Within r2SCAN on HSE06 geometries, a Zn atom occupying an Al lattice site neighboring a Ti atom occupying an Al lattice site in w-AlN (charge -1, spin 1/2, about Cs symmetry, nucleus: Ti with 4 N at 1.90 to 2.10 Å, part of the defect and with the most spin) (remark: transition-metal guests' couplings missed their lab check; the orbital term is left out, and may be large; in a test radical the isotropic part was over 25% off the all-electron value) is found to have an axial component of the ⁴⁷Ti hyperfine tensor, (A∥ − a_iso)/2 of 14.5 MHz.